GGA-PBEsol run on Cd5ZnSe5Te (Pmm2) finished: volume = 28.2 Å³/atom
MS0 run on neptunium triiodide (P6_3/m) finished: volume = 38.7 Å³/atom
EAM (force field) run on Ta11W (Cmmm), +3% biaxial strain in the (001) plane finished: volume = 18.2 Å³/atom
r2SCAN meta-GGA run on CrAl5 (P-62m) finished: volume = 14.7 Å³/atom
r2SCAN meta-GGA run on HfRuRhIn (P-43m) finished: volume = 16.5 Å³/atom
r2SCAN+D3(BJ)-ATM run on V4ZnC2As (P-6m2), +0.75% uniaxial strain along [11-20] finished: volume = 11.8 Å³/atom
DFT-LDA run on Cu5Al2 (I4/mmm), at 2.5 GPa finished: volume = 11.5 Å³/atom
PET-MAD-S 1.6 (machine-learned potential) run on Zn4Ga2N (I41/amd) finished: volume = 14.5 Å³/atom
PET-OMat-S (machine-learned potential) run on CdHgZn2Te4 (Pm), -1.2% biaxial strain in the (001) plane finished: volume = 32.6 Å³/atom
PET-OMat-S (machine-learned potential) run on Co2PdPtNi5 (P-1), P-1 order with 100% unlike pairs finished: volume = 11.9 Å³/atom
rev-vdW-DF2 run on Li2BeSnSe4 (I-4) finished: volume = 23.1 Å³/atom
SOGGA11 run on FeAlSn (I4mm), +2.25% biaxial strain in the (001) plane finished: volume = 16.7 Å³/atom